First-principles data

At the PBEsol level, polar orthorhombic (Pca21) ZrO2 with Sn on 6.25% of the cation sites (stress-free, one quasi-random Zr30Sn2O64 cell, uniform polarization reversal through the tetragonal structure) (remark: not checked against measurements) shows a switching barrier E_b of 37.9 meV per formula unit, an energy difference between the reversed and initial states at fixed dopant positions of 0.8 meV per formula unit and a half the switched polarization along c of 52.5 μC/cm². At the r2SCAN+rVV10 level, polar orthorhombic HfO2 (space group 29) with cation-site Ca at 3.12% and compensating O vacancies on 1.56% of the O sublattice ((111) layer under equibiaxial strain of +1%, one Hf31CaO63 special quasi-random cell, domain-wall-free switching with interchange of spacer and polar sublayers) (remark: not checked against measurements; another path to the same state is lower) shows a switching barrier E_b of 83.9 meV per formula unit. At the HSE06 on r2SCAN+rVV10 geometries level, GaN (wurtzite), Ge content 12.5% of cation sites, compensating cation vacancies 4.17% of cation sites (no applied stress, one quasirandom Ga40Ge6N48 supercell, lowest-energy route found for polarity inversion of 48 f.u., path unconstrained) (remark: not checked against measurements) shows a switching barrier E_b of 99.4 meV per formula unit. At the PBEsol level, polar orthorhombic (Pca21) ZrO2 with Si on 6.25% of the cation sites ((001) film under -3% biaxial strain, one quasirandom Zr30Si2O64 supercell, lowest of the unconstrained polarization-reversal paths found, 32 f.u. reversed) (remark: not checked against measurements; the path passes a structure below both polar states) shows a switching barrier E_b of 15.5 meV per formula unit. At the PBEsol level, Sr/Sn co-substituted wurtzite GaN with cation-site fractions of 25% Sr and 25% Sn (no applied stress, one quasirandom Ga24Sr12Sn12N48 supercell, lowest-energy route found for polarity inversion of 48 f.u., path unconstrained) (remark: not checked against measurements; a structure has almost no gap, so the k-mesh may be too coarse) shows a switching barrier E_b of 42.6 meV per formula unit. According to PBEsol, wurtzite GaN with Sc on 41.7% of the cation sites ((0001) film at +2% biaxial strain, one quasi-random Ga28Sc20N48 cell, uniform polarization reversal through the layered hexagonal structure) (remark: not checked against measurements) has a switching barrier E_b of 142.0 meV per formula unit and an energy difference between the reversed and initial states at fixed dopant positions of -1.3 meV per formula unit. At the PBEsol level, polar orthorhombic (Pca21) HfO2 with uncompensated vacancies on 1.56% of the O sites (stress-free, Hf32O63 cell, uniform polarization reversal with the polar and spacer layers swapping roles) (remark: not checked against measurements; another path to the same state is lower) shows a switching barrier E_b of 102.3 meV per formula unit. At the LDA level, Pca2_1 Hf0.5Zr0.5O2:(Al,Sc) with 6.25% Al and 6.25% Sc on the cation sublattice and 3.12% charge-compensating V_O on the O sublattice (no applied stress, one quasirandom Hf14Zr14Al2Sc2O62 supercell, single-domain homogeneous reversal by way of the T phase (P4_2/nmc)) (remark: not checked against measurements; a more distorted form of the stress-free polar phase is lower; probably an upper bound) shows a switching barrier E_b of 50.7 meV per formula unit. According to r2SCAN+rVV10, cation–anion codoped Pca2₁ Hf0.5Zr0.5O2 (Ga on 3.12% of cation sites, F on 1.56% of anion sites) (no applied stress, one quasirandom Zr16Hf15GaO63F supercell, single-domain homogeneous reversal by way of the T phase (P4_2/nmc)) (remark: not checked against measurements) has a switching barrier E_b of 52.2 meV per formula unit, an energy difference between the reversed and initial states at fixed dopant positions of 10.9 meV per formula unit and a half the switched polarization along c of 50.4 μC/cm². At the r2SCAN+rVV10 level, polar orthorhombic (Pca21) ZrO2 with Y on 6.25% of the cation sites, compensating vacancies on 1.56% of the O sites and uncompensated vacancies on 1.56% of the O sites (stress-free, one quasi-random Zr30Y2O62 cell, uniform polarization reversal through the tetragonal structure) (remark: not checked against measurements) shows a switching barrier E_b of 37.8 meV per formula unit, an energy difference between the reversed and initial states at fixed dopant positions of 22.1 meV per formula unit and a half the switched polarization along c of 48.1 μC/cm². According to HSE06 on r2SCAN+rVV10 geometries, polar orthorhombic (Pca21) HfO2 with Sc on 3.12% of the cation sites and Ta on 3.12% of the cation sites (stress-free, one quasi-random Hf30ScTaO64 cell, uniform polarization reversal through the tetragonal structure) (remark: not checked against measurements) has a switching barrier E_b of 78.1 meV per formula unit. At the r²SCAN level, wurtzite-type GaN with indium substituted on 33.3% of the cation sites ((0001) film under 0% biaxial strain, one quasirandom Ga32In16N48 supercell, lowest of the unconstrained polarization-reversal paths found, 48 f.u. reversed) (remark: not checked against measurements) shows a switching barrier E_b of 102.9 meV per formula unit. At the r²SCAN level, wurtzite AlN with Mg on 12.5% of the cation sites and Zr on 12.5% of the cation sites (stress-free, one quasi-random Al36Mg6Zr6N48 cell, uniform polarization reversal through the layered hexagonal structure) (remark: not checked against measurements) shows a switching barrier E_b of 130.0 meV per formula unit, an energy difference between the reversed and initial states at fixed dopant positions of -6.1 meV per formula unit and a half the switched polarization along c of 117.9 μC/cm². At the HSE06 on r2SCAN+rVV10 geometries level, wurtzite-type ZnO with calcium substituted on 33.3% of the cation sites (no applied stress, one quasirandom Zn32Ca16O48 supercell, lowest-energy route found for polarity inversion of 48 f.u., path unconstrained) (remark: not checked against measurements) shows a switching barrier E_b of 34.6 meV per formula unit. At the PBEsol level, w-GaN ((0001)-oriented film at +2% biaxial strain, lowest unconstrained polarization-switching path found for 48 formula units) (remark: not checked against measurements) shows a switching barrier E_b of 107.8 meV per formula unit. At the r²SCAN level, polar orthorhombic HfO2 (space group 29) with cation-site Co at 6.25% and compensating O vacancies on 3.12% of the O sublattice (no applied stress, one quasirandom Hf30Co2O62 supercell, lowest-energy route found for polarity inversion of 32 f.u., path unconstrained) (remark: not checked against measurements) shows a switching barrier E_b of 37.6 meV per formula unit. At the LDA level, polar orthorhombic (Pca21) HfO2 with Ti on 12.5% of the cation sites (stress-free, one quasi-random Hf28Ti4O64 cell, uniform polarization reversal with the polar and spacer layers swapping roles) (remark: not checked against measurements) shows a switching barrier E_b of 95.3 meV per formula unit, an energy difference between the reversed and initial states at fixed dopant positions of 0.2 meV per formula unit and a half the switched polarization along c of 58.4 μC/cm². According to LDA, polar orthorhombic HfO2 (space group 29) with cation-site Al at 6.25% and compensating O vacancies on 1.56% of the O sublattice (0% biaxially strained (001) film, disorder represented by a single Hf30Al2O63 SQS, concerted polarization flip along the tetragonal pathway) (remark: not checked against measurements; the tetragonal structure is distorted) has a switching barrier E_b of 60.8 meV per formula unit, an energy difference between the reversed and initial states at fixed dopant positions of 38.0 meV per formula unit and a half the switched polarization along c of 48.7 μC/cm². At the r2SCAN+rVV10 level, polar orthorhombic (Pca21) HfO2 with Si on 6.25% of the cation sites and uncompensated vacancies on 1.56% of the O sites (stress-free, one quasi-random Hf30Si2O63 cell, uniform polarization reversal with the polar and spacer layers swapping roles) (remark: not checked against measurements; another path to the same state is lower) shows a switching barrier E_b of 63.1 meV per formula unit. At the HSE06 on r2SCAN+rVV10 geometries level, wurtzite-type ZnO with magnesium substituted on 33.3% of the cation sites (cell relaxed to zero stress, single Zn32Mg16O48 SQS, all units switched together via the layered hexagonal phase) (remark: not checked against measurements) shows a switching barrier E_b of 70.0 meV per formula unit. At the HSE06 on r2SCAN+rVV10 geometries level, wurtzite-type Al0.67Sc0.33N with lanthanum substituted on 8.33% of the cation sites ((0001) film under +2% biaxial strain, one quasirandom Al28Sc16La4N48 supercell, lowest of the unconstrained polarization-reversal paths found, 48 f.u. reversed) (remark: not checked against measurements) shows a switching barrier E_b of 44.5 meV per formula unit. According to LDA, wurtzite-type AlN with scandium substituted on 41.7% of the cation sites ((0001) film under -1% biaxial strain, one quasirandom Al28Sc20N48 supercell, lowest of the unconstrained polarization-reversal paths found, 48 f.u. reversed) (remark: not checked against measurements) has a switching barrier E_b of 58.8 meV per formula unit. At the r2SCAN+rVV10 level, polar orthorhombic (Pca21) Hf0.5Zr0.5O2 with C on 6.25% of the cation sites (no applied stress, one quasirandom Hf15Zr15C2O64 supercell, single-domain homogeneous reversal by way of the T phase (P4_2/nmc)) (remark: not checked against measurements; the tetragonal structure is distorted) shows a switching barrier E_b of 121.7 meV per formula unit, an energy difference between the reversed and initial states at fixed dopant positions of -2.5 meV per formula unit and a half the switched polarization along c of 50.2 μC/cm². At the HSE06 on r2SCAN+rVV10 geometries level, wurtzite-type GaN with lanthanum substituted on 16.7% of the cation sites (film orientation (0001), biaxial strain -2%, one Ga40La8N48 SQS, switching path: uniform, via layered hexagonal) (remark: not checked against measurements) shows a switching barrier E_b of 457.2 meV per formula unit. According to HSE06 on r2SCAN+rVV10 geometries, polar orthorhombic Hf0.5Zr0.5O2 (space group 29) with cation-site Sr at 3.12% and compensating O vacancies on 1.56% of the O sublattice (no applied stress, one quasirandom Zr16Hf15SrO63 supercell, single-domain homogeneous reversal by way of the T phase (P4_2/nmc)) (remark: not checked against measurements) has a switching barrier E_b of 50.7 meV per formula unit. According to LDA, wurtzite-type ZnO with strontium substituted on 16.7% of the cation sites (no applied stress, one quasirandom Zn40Sr8O48 supercell, lowest-energy route found for polarity inversion of 48 f.u., path unconstrained) (remark: not checked against measurements) has a switching barrier E_b of 42.2 meV per formula unit. At the PBEsol level, wurtzite-type Al0.75Sc0.25N with lanthanum substituted on 4.17% of the cation sites (no applied stress, one quasirandom Al34Sc12La2N48 supercell, lowest-energy route found for polarity inversion of 48 f.u., path unconstrained) (remark: not checked against measurements) shows a switching barrier E_b of 68.2 meV per formula unit. At the PBEsol level, wurtzite GaN with Y on 33.3% of the cation sites ((0001) film at +2% biaxial strain, one quasi-random Ga32Y16N48 cell, lowest unconstrained path found for polarization reversal in 48 formula units) (remark: not checked against measurements) shows a switching barrier E_b of 48.1 meV per formula unit. At the r2SCAN+rVV10 level, wurtzite-type AlN with scandium substituted on 33.3% of the cation sites ((0001) film under +2% biaxial strain, one quasirandom Al32Sc16N48 supercell, lowest of the unconstrained polarization-reversal paths found, 48 f.u. reversed) (remark: not checked against measurements) shows a switching barrier E_b of 53.6 meV per formula unit. At the HSE06 on r2SCAN+rVV10 geometries level, wurtzite GaN with Lu on 16.7% of the cation sites ((0001) film at -3% biaxial strain, one quasi-random Ga40Lu8N48 cell, uniform polarization reversal through the layered hexagonal structure) (remark: not checked against measurements) shows a switching barrier E_b of 556.9 meV per formula unit. At the LDA level, wurtzite-type Ga0.75Sc0.25N with yttrium substituted on 4.17% of the cation sites (cell relaxed to zero stress, single Ga34Sc12Y2N48 SQS, all units switched together via the layered hexagonal phase) (remark: not checked against measurements) shows a switching barrier E_b of 224.7 meV per formula unit and an energy difference between the reversed and initial states at fixed dopant positions of 4.0 meV per formula unit. At the LDA level, polar orthorhombic (Pca21) ZrO2 with Sm on 6.25% of the cation sites and compensating vacancies on 1.56% of the O sites (stress-free, one quasi-random Zr30Sm2O63 cell, lowest unconstrained path found for polarization reversal in 32 formula units) (remark: not checked against measurements) shows a switching barrier E_b of 24.4 meV per formula unit.